Simulation summary

Crystal; Symmetry; Case; Functional; Remark; Result
α-quartz SiO2(0001) with 9.7 geminal silanols per nm²; -; ordered monolayer of the silanetriol C4H12O3Si (O-H* + R-Si(OH)3 → O-Si(OH)2R* + H2O, R = butyl), 4.87 molecules per nm², 1 per cell; rev-vdW-DF2; "this kind of calculation missed its lab check; such tilts were far too large; the silanes aren't cross-linked; includes a rearrangement of the surface"; tilt of the tails from the surface normal 13 degrees
reaction cyclo[CCHCHCHCHCH]* → cyclo[CCCHCHCHCH]* + H* on Al-terminated Al3Ti(110); -; -; r2SCAN+rVV10//rev-vdW-DF2; not checked against measurements; reaction energy (each species adsorbed separately) 0.33 eV
gaseous NbH(NMe2)4; -; -; PBE0-D3(BJ); -; "dipole moment 1.73 D; HOMO energy -5.71 eV; calculated HOMO-LUMO gap 5.35 eV; zero-point energy 878.6 kJ/mol; standard entropy at 298 K 616 J/(mol K); harmonic wavenumber of the strongest infrared band 2970 cm-1"
beta-Si3N4; P63/m; C–C defect pair (C_Si–C_Si), charge +1, spin 1/2, about Cs symmetry, nucleus: Si with 4 N at 1.72 to 1.76 Å, 3.11 Å from the atom with the most spin, mean of 2 alike; PBEsol on HSE06 geometries; -; net spin on the atom (in its Voronoi cell) 0.001 electrons
Zr-doped Pca21 HfO2, 25% of cation sites, with (010)-layered dopants occupying adjacent cation planes in sequence; -; stress: 0, cell: Hf24Zr8O64, polarization switching: homogeneous, path: via tetragonal; DFT (PBEsol); "the same calculation in r2SCAN+rVV10 missed its lab check; real films switch at far lower fields"; "intrinsic coercive field from the path's steepest slope (forward) 16.4 MV/cm; intrinsic coercive field from the path's steepest slope (backward) 16.3 MV/cm"
bare C54-TiSi2(001); -; inhibitor layer of ethanol (bound by EtOH → C2H5O* + H*), 1.57 nm² cell; optB88-vdW//r2SCAN+rVV10; "r2SCAN+rVV10 missed its lab check on layers' densities and losses; the slab has a lower form"; "reaction energy per added molecule (from 3.8 to 4.5 per nm²) -1.57 eV; reaction energy per added molecule (from 4.5 to 5.1 per nm²) -1.16 eV; reaction energy per added molecule (from 5.1 to 5.7 per nm²) -0.68 eV"
amorphous InGaZnO4 of low density (5.24 g/cm³); -; "O atom (neighbours Ga at 1.82 Å (which has 4 O), In at 2.08 Å (4 O), In at 2.18 Å (6 O); 2.75 Å from the defect) at an O vacancy (charge +1; the missing O was bonded to 1 In, 1 Ga and 1 Zn; nearest metals In at 1.8 Å, Zn at 2.1 Å, Ga at 2.8 Å, In at 3.0 Å and Ga at 3.3 Å)"; HSE06 on r2SCAN geometries; "a learned potential made the glass; this form is never the stable one in HSE06"; "net s spin on the atom (in its PAW sphere) 0.006 electrons; net p spin on the atom (in its PAW sphere) 0.059 electrons"
freestanding (11-20)-oriented α-Al2O3 (corundum structure, R-3c) film 6 cation layers thick; -; indexed with a = 4.8 Å, b = 4.8 Å, c = 13.0 Å, coverage of 2 NH3 per 36 Å² on each surface; r2SCAN on r2SCAN+rVV10 geometries; "not checked against measurements; sensitive to the arrangement of H"; magnitude of the difference between its faces' vacuum levels 0.00 eV
wurtzite ZnO; P63mc; interstitial Na; r2SCAN with HSE06 band edges + a hydrogenic model with r2SCAN's band mass; "a lower state may be missing; the host's gap may be too narrow"; "transition level above valence band (+1/0) 2.51 eV; transition level below conduction band (+1/0) 0.03 eV"
scission of chemisorbed CH3C(C)C(CH)CH3 into adsorbed CH3C(C)CCH3 and adsorbed CH on CsCl-type RuSi(110) with Ru/Si termination; -; -; RPBE//rev-vdW-DF2; not checked against measurements; reaction energy (each species adsorbed separately) 0.31 eV
TaSi2; P6222; anti-site disordering, S_LRO = 0.76, versus 1 for the ordered crystal and 0 for random site occupancy; DFT (PBEsol); -; "shortest distance from Ta to the nearest Ta 2.66 Å; shortest distance from Ta to the nearest Si 2.50 Å; shortest distance from Si to the nearest Si 2.36 Å"
clean ruthenium (0001) surface; -; "H2O adsorbed on a full inhibitor layer of bis(dimethylamino)dimethylsilane (bound by SiMe2(NMe2)2 → SiC6H17N2* + ½ H2; 1.9 per nm²), 1.57 nm² surface unit cell"; transition-state theory on rev-vdW-DF2//r2SCAN+rVV10; "r2SCAN+rVV10 missed its lab check on layers' densities and losses; the reference surface relaxed to a lower form"; "Arrhenius activation energy of molecular desorption (250 °C) 0.24 eV; log10 of the rate constant of molecular desorption in s⁻¹ (150 °C) 12.1; log10 of the rate constant of molecular desorption in s⁻¹ (250 °C) 12.6; log10 of the rate constant of molecular desorption in s⁻¹ (350 °C) 13.0"
the second transition state in the aqueous cleavage of the Si-H bond of Si-H at a corner of a ten-atom cage cut from silicon and capped with H, as on a (111) face (a cluster model of silicon) by OH⁻; -; "3 further explicit waters, etchant at 1 mol/L, associative path; at this point: Si-H breaks and 2 H transfers"; B3LYP-D4/C-PCM; -; "Si-H distance (bond to the leaving group) 2.046 Å; magnitude of the imaginary frequency 1261 cm-1"
4H-SiC; P63mc; B on C's site next to B on Si's site, in its lowest form at each charge; DD-r2SCAN; not checked against measurements; "lowest principal value of the elastic dipole (positive if it expands the crystal) (charge 0) -1.2 eV; middle principal value of the elastic dipole (positive if it expands the crystal) (charge 0) 0.6 eV; highest principal value of the elastic dipole (positive if it expands the crystal) (charge 0) 1.5 eV"
gaseous Ir(OH); -; name: hydroxoiridium; binary-encounter-Bethe (BEB) theory on Hartree-Fock orbitals with an ωB97M-V threshold; "not checked against measurements; its ionization threshold is unsure; Hartree-Fock's electronic state may differ from DFT's"; "total electron-impact ionization cross section at 10 eV 0.165 Å²; total electron-impact ionization cross section at 12 eV 0.691 Å²; total electron-impact ionization cross section at 15 eV 1.79 Å²; total electron-impact ionization cross section at 20 eV 3.59 Å²; total electron-impact ionization cross section at 30 eV 5.92 Å²; total electron-impact ionization cross section at 50 eV 7.73 Å²"
an isolated pair of neutral Al and Hf atoms; -; lowest electronic state found, relative to the separate atoms; scalar-relativistic MP2; "not checked against measurements; lacks spin-orbit coupling, which matters here"; "interaction energy (1.5 Å apart) 13.88 eV; interaction energy (1.6 Å apart) 9.226 eV; interaction energy (1.8 Å apart) 3.895 eV; interaction energy (2.2 Å apart) -0.447 eV; interaction energy (2.4 Å apart) -1.204 eV"
atomic N on the N/Ti-terminated TiN(100) surface; -; 1.07 nm² surface supercell; r2SCAN+rVV10//rev-vdW-DF2; not checked against measurements; mean formation energy per adsorbate (0.9 per nm², against N2(g)) 0.94 eV
AlAs; -; Co incorporated on the Al sublattice (Co_Al), most stable configuration of each charge state; DD-r2SCAN; not checked against measurements; isotropic principal value of the elastic dipole (positive if it expands the crystal) (charge -1, Fermi level at the valence band top) -0.4 eV
CH3I adsorbed on Si-terminated NbSi2(10-12); -; -; optB88-vdW//rev-vdW-DF2; the same calculation in rev-vdW-DF2 missed its lab check on binding energies; "harmonic free energy of adsorption at 10 Pa (200 °C) 0.44 eV; harmonic free energy of adsorption at 10 Pa (300 °C) 0.66 eV; harmonic free energy of adsorption at 10 Pa (400 °C) 0.88 eV"
non-crystalline In-Zn oxide of metal composition In:Zn = 1:1; -; In atom (bonded to 6 O at 2.11 to 2.34 Å), quenched, defect-free, sample ID 4; HSE06 on r2SCAN geometries; "such values missed their lab check, which had only other elements; a learned potential made the glass"; quadrupole coupling C_Q of ¹¹⁵In -117 MHz
gas-phase dissociative ionization e⁻ + Si(OMe)3(StBu) → Si(OMe)2(StBu)⁺ + OCH3 + 2 e⁻; -; -; ωB97M-V//ωB97X-D3(BJ); not checked against measurements; thermochemical threshold energy at 0 K 10.86 eV
GaN(0001) covered by 3/4 ML OH + 1/4 ML H2O at Ga atop sites; -; band of the O-H stretch of hydrogen-bonded OH bonded to Ga (one mode per cell), 1.0 nm² supercell; r2SCAN+rVV10; "not checked against measurements; the slab has an unscreened polarization field"; infrared intensity (per cell, field normal to the surface) 5.7 km/mol
monoclinic HfO2; -; As incorporated on the Hf sublattice (As_Hf); DD-RSH-CAM; this method missed its lab check; "highest stable charge 1 e; lowest stable charge -1 e"
ZrB2; P6/mmm; Mo diffusion via vacancies, substitutional on the Zr site, paired with V_Zr; r2SCAN meta-GGA; "not checked against measurements; may not be converged with the cell's size"; solute-vacancy binding energy (positive if they attract) 0.61 eV